First-principles data

[r2SCAN ΔSCF on r2SCAN+rVV10 geometries] hydroxylated m-HfO2(-111) with 2.3 terminal OH, 2.3 bridging OH and 2.3 H2O per nm², Cl atom (bonded to Hf; one of 2 alike) of intact adsorbed HfCl4, coverage = 0.76/nm2 (remark: not checked against measurements; a bond of the surface opens): Cl 2p3/2 XPS chemical shift referenced to the Cl atom bonded to Hf in the free HfCl4 molecule = -2.93 eV, initial-state contribution to the Cl 2p3/2 core-level shift relative to Cl bonded to Hf in gas-phase HfCl4 = -1.90 eV, final-state contribution to the Cl 2p3/2 core-level shift relative to Cl bonded to Hf in gas-phase HfCl4 = -1.03 eV
[RPBE ΔSCF on r2SCAN+rVV10 geometries] bare NiSi(010), in the setting Pnma, whose b is the shortest axis, Cl atom (bonded to P, and to Ni of the surface; one of 2 alike) of intact adsorbed PCl3, coverage 0.89 per nm² (remark: not checked against measurements; the thin slab distorts; the surface is metastable, as it has a lower form; at best metastable, as a reacted form is lower): BE(Cl 2p3/2) + Φ(adsorbate-free surface) − BE(Cl 2p3/2, Cl bonded to P in PCl3 gas) = -3.37 eV
[r2SCAN ΔSCF on r2SCAN+rVV10 geometries] bare TiN (100) substrate, Cl atom (in Cl3Zr; bonded to Zr, and to Ti of the surface; one of 3 alike) of the adsorbed product of the step ZrCl4 → ZrCl3* + Cl*, coverage = 0.86/nm2 (remark: not checked against measurements; the product may have lower forms): BE(Cl 2p3/2) + Φ(adsorbate-free surface) − BE(Cl 2p3/2, Cl bonded to Zr in ZrCl4 gas) = -3.73 eV, Cl 2p3/2 BE shift, initial-state part (adsorbate-free surface WF added, reference: Cl bonded to Zr in gas-phase ZrCl4) = -1.31 eV, electronic relaxation part of the work-function-corrected chlorine 2p3/2 XPS shift vs. Cl attached to Zr in ZrCl4 vapour (Φ of the adsorbate-free surface added) = -2.42 eV
[HSE06 ΔSCF on r2SCAN+rVV10 geometries] AlN(0001), with three F for every four top Al atoms, Cl atom (bonded to Ti, and to Al of the surface; one of 2 alike) of intact adsorbed TiCl4, coverage 1.00 per nm² (remark: not checked against measurements; the slab has an unscreened polarization field; a bond of the surface opens): Cl 2p3/2 XPS chemical shift referenced to the Cl atom bonded to Ti in the free TiCl4 molecule = -0.49 eV
[HSE06 ΔSCF on r2SCAN+rVV10 geometries] (101) face of alpha-cristobalite SiO2 carrying 4.9 hydroxyls per square nanometre as single silanols, Cl atom (in ClOV; bonded to V) of the adsorbed product of the step O-VOCl2* + H → O-VOCl* + HCl (earlier: VOCl3 binds at O-H and loses Cl as HCl), coverage = 0.61/nm2 (remark: not checked against measurements; the product may have lower forms): Cl 2p3/2 XPS chemical shift referenced to the Cl atom bonded to V in the free VOCl3 molecule = -1.76 eV
[r2SCAN ΔSCF on r2SCAN+rVV10 geometries] amorphous Si3N4 terminated with 4.3 F and 4.3 NH per nm², Cl atom (bonded to B; one of 3 alike) of intact adsorbed BCl3, coverage = 0.86/nm2 (remark: not checked against measurements; one small patch, and a learned potential made the glass; the surface is metastable, as it has a lower form): Cl 2p3/2 XPS chemical shift referenced to the Cl atom bonded to B in the free BCl3 molecule = -3.25 eV, initial-state contribution to the Cl 2p3/2 core-level shift relative to Cl bonded to B in gas-phase BCl3 = -1.98 eV, final-state contribution to the Cl 2p3/2 core-level shift relative to Cl bonded to B in gas-phase BCl3 = -1.27 eV
[PBEsol ΔSCF on r2SCAN+rVV10 geometries] adsorbate-free Co(0001), Cl atom (in AlCl2; bonded to Al) of the adsorbed product of the step AlCl3 → AlCl2* + Cl*, coverage = 1.19/nm2 (remark: not checked against measurements; the product may have lower forms): BE(Cl 2p3/2) + Φ(adsorbate-free surface) − BE(Cl 2p3/2, Cl bonded to Al in AlCl3 gas) = -2.44 eV
[r2SCAN ΔSCF on r2SCAN+rVV10 geometries] adsorbate-free Rh(111), Cl atom (bonded to Mo, and to Rh of the surface; one of 2 alike) of intact adsorbed MoOCl4, coverage = 1.01/nm2 (remark: not checked against measurements; at best metastable, as a reacted form is lower): BE(Cl 2p3/2) + Φ(adsorbate-free surface) − BE(Cl 2p3/2, Cl bonded to Mo in MoOCl4 gas) = -2.43 eV, Cl 2p3/2 BE shift, initial-state part (adsorbate-free surface WF added, reference: Cl bonded to Mo in gas-phase MoOCl4) = -0.04 eV, electronic relaxation part of the work-function-corrected chlorine 2p3/2 XPS shift vs. Cl attached to Mo in MoOCl4 vapour (Φ of the adsorbate-free surface added) = -2.39 eV
[PBEsol ΔSCF on r2SCAN+rVV10 geometries] bare Ta(110), Cl atom (bonded to 3 Ta of the surface) of the adsorbed product of the step BCl3 → BCl2* + Cl*, coverage 0.81 per nm² (remark: not checked against measurements; the product may have lower forms): BE(Cl 2p3/2) + Φ(adsorbate-free surface) − BE(Cl 2p3/2, Cl bonded to B in BCl3 gas) = -2.23 eV
[r2SCAN ΔSCF on r2SCAN+rVV10 geometries] bare Si(111), with adatoms and rest atoms (2×2), Cl atom (in ClMoO2; bonded to Mo) of reacted MoO2Cl2 (split into ClMoO2 (on Si) and Cl (on Si)), coverage 0.65 per nm² (remark: not checked against measurements; the real surface's full reconstruction is left out; other products may be lower): Cl 2p3/2 XPS chemical shift referenced to the Cl atom bonded to Mo in the free MoO2Cl2 molecule = -3.09 eV, initial-state contribution to the Cl 2p3/2 core-level shift relative to Cl bonded to Mo in gas-phase MoO2Cl2 = -1.01 eV, final-state contribution to the Cl 2p3/2 core-level shift relative to Cl bonded to Mo in gas-phase MoO2Cl2 = -2.08 eV
[r2SCAN ΔSCF on r2SCAN+rVV10 geometries] am-InGaZnO4 with a surface OH concentration of 6.9 per nm², Cl atom (in Cl2Si; bonded to Si; one of 2 alike) of the adsorbed product of the step O-H* + O-SiCl3* → (O)2SiCl2* + HCl (earlier: SiCl4 binds at O-H and loses Cl as HCl), coverage = 0.86/nm2 (remark: not checked against measurements; one small patch, and a learned potential made the glass; the surface is metastable, as it has a lower form; the product may have lower forms): Cl 2p3/2 XPS chemical shift referenced to the Cl atom bonded to Si in the free SiCl4 molecule = -1.88 eV, initial-state contribution to the Cl 2p3/2 core-level shift relative to Cl bonded to Si in gas-phase SiCl4 = -1.06 eV, final-state contribution to the Cl 2p3/2 core-level shift relative to Cl bonded to Si in gas-phase SiCl4 = -0.82 eV
[PBEsol ΔSCF on r2SCAN+rVV10 geometries] bare Pt(111), Cl atom (bonded to 3 Pt of the surface) of the adsorbed product of the step TaCl5 → TaCl4* + Cl*, coverage 0.94 per nm² (remark: not checked against measurements; the program warned about the relaxation's electronic state; the product may have lower forms): ΔE_B(Cl 2p3/2) + Φ(adsorbate-free surface), relative to the average over 5 Cl bonded to Ta in gaseous TaCl5 = -1.59 eV